First-principles data

Mn6SbO12 (R-3), 300 K; r2SCAN+U (remark: metallic, and in good metals electrons carry most of the heat; the lattice part leaves out scattering by electrons, so may be too high); single-grain lattice thermal conductivity κ_l (a axis, 100 nm grain) 2.6 W/(m K); lattice thermal conductivity κ_L of an individual 100 nm crystallite along the b axis 2.6 W/(m K); phonon thermal conductivity in the c direction inside one 100 nm grain 2.0 W/(m K)
SrZnPF (P4/nmm); r²SCAN; percent a-axis strain at 1% volumetric strain 0.28; percent change in lattice parameter c per 1% change in volume 0.44
Zr4O5N2 (I4cm), 600 K; r²SCAN; single-grain lattice thermal conductivity κ_l (a axis, 100 nm grain) 2.9 W/(m K); lattice thermal conductivity κ_L of an individual 100 nm crystallite along the b axis 2.9 W/(m K); phonon thermal conductivity in the c direction inside one 100 nm grain 3.1 W/(m K)
CaBeB2O5 (P21/c), holes; HSE06+SOC (remark: The holes are so heavy that they may hop rather than move in bands, which the calculation assumes); S (600 K, doping 1e+18 cm⁻³) 798 μV/K; S (600 K, doping 1e+19 cm⁻³) 599 μV/K; S (600 K, doping 1e+20 cm⁻³) 401 μV/K; S (600 K, doping 1e+21 cm⁻³) 206 μV/K
Gd2GeO5 (C2/c); r²SCAN; single-axis rms displacement u_rms (Gd, 0 K) 0.032 angstrom; single-axis rms displacement u_rms (Ge, 0 K) 0.035 angstrom; single-axis rms displacement u_rms (O, 0 K) 0.060 angstrom
CuCoPdO4 (Imma), 300 K; r2SCAN+U; percentage ratio of third-order to harmonic forces under classical thermal sampling 14; percentage share of four-phonon interactions in the scattering of heat-conducting phonons 8; coherence contribution to lattice thermal conductivity in percent 1
Zr3Cu4Si6 (I4/mmm); r²SCAN; single-axis rms displacement u_rms (Zr, 0 K) 0.034 angstrom; single-axis rms displacement u_rms (Cu, 0 K) 0.041 angstrom; single-axis rms displacement u_rms (Si, 0 K) 0.048 angstrom
Cu2CdSnTe2Se2 (Fmm2), holes; r2SCAN+SOC (remark: The undoped crystal's own electrons and holes change the coefficient by 10 μV/K or more up to 10¹⁹ per cm³ at 300 K, up to 10²⁰ at 600 K and up to 10²⁰ at 900 K, and the second set's often at heavier doping and lower temperature too. Those values, of which some even have their sign reversed, hang on the overlap, and on giving electrons and holes the same relaxation time. r2SCAN can close a real gap. HSE06 gives these bands a gap of 0.39 eV); peak thermoelectric power factor per relaxation time at 300 K for a thermopower magnitude of 100 μV/K or more 4.1 ×10¹⁰ W/(m K² s); peak thermoelectric power factor per relaxation time at 600 K for a thermopower magnitude of 100 μV/K or more 25 ×10¹⁰ W/(m K² s)
lanthanum trifluoride (LaF3) (P63cm), holes; HSE06+SOC; S (300 K, doping 1e+18 cm⁻³) 615 μV/K; S (300 K, doping 1e+19 cm⁻³) 417 μV/K; S (300 K, doping 1e+20 cm⁻³) 228 μV/K; S (300 K, doping 1e+21 cm⁻³) 86 μV/K
Rb2NaAlAs2 (Ibam), 300 K; r2SCAN+rVV10; median mean free path (MFP) of heat-conducting phonons 27 nm; v_median of heat-carrying phonons 1.9 km/s; median phonon lifetime (heat-carrying modes) 11 ps
CaY2Ge4O12 (Cmme); HSE06; optical permittivity ε_opt 3.15; real part of the refractive index 1.78; optical birefringence 0.012; optical reflectivity at photon energies below E_g 0.078; optical polarizability 25.4 Å³ per formula unit
ordered AgAlTe1.5Se0.5 (C2), 300 K; r2SCAN+rVV10; single-grain lattice thermal conductivity κ_l (a axis, 100 nm grain) 0.74 W/(m K); lattice thermal conductivity κ_L of an individual 100 nm crystallite along the b axis 0.77 W/(m K); phonon thermal conductivity in the c direction inside one 100 nm grain 0.78 W/(m K)